Computed values

Compound & Space group & System & Method & Remark & Result \\
\hline
Rh & Fm-3m & cleavage through a sheet of interstitial H in the (111) plane, 8.0 H per nm² or 1 per 2 primitive cells of the plane, neutral cell, cut between atomic planes 2.19 Å apart, with H in the crystal before cleaving & DFT (r2SCAN) & - & partial charge on hydrogen from Bader analysis -0.08 e; shortest H-Rh interatomic distance 1.946 Å; dilation normal to the plane of the sheet 0.12 Å \\
Ti3SiC2 & P63/mmc, no. 194 & H_i migration, at the highest saddle for diffusion within the (001) plane, H next to 2 Si and 1 Ti & DFT (r2SCAN) & - & partial charge on hydrogen from Bader analysis -0.61 e; H Bader volume 5.3 Å3 \\
NbSi2 & P6222, no. 180 & V_Si–H complex, H next to 1 Si and 1 Nb & DFT (r2SCAN) & - & partial charge on hydrogen from Bader analysis -0.55 e; H Bader volume 5.9 Å3 \\
H-occupied O vacancy in amorphous In-Ga oxide with In:Ga = 1:5 & - & charge 0, with H bonded to Ga at 1.63 Å, In at 2.36 Å, and 2.60 Å from the nearest O & DFT (r2SCAN) & a learned potential made the glass & Bader net charge on hydrogen -0.49 e \\
H-occupied O vacancy in amorphous In-Si oxide with In:Si = 5:1 & - & charge 0, with H bonded to In at 1.93 Å, In at 1.99 Å, and 2.57 Å from the nearest O & DFT (r2SCAN) & a learned potential made the glass & Bader net charge on hydrogen -0.44 e \\
an O vacancy holding one H in amorphous In-Ga-Mg oxide (In:Ga:Mg = 1:1:1) & - & charge 0, with H bonded to Ga at 1.62 Å, Ga at 2.12 Å, Mg at 2.18 Å, and 2.48 Å from the nearest O & DFT (r2SCAN) & a learned potential made the glass & Bader net charge on hydrogen -0.49 e \\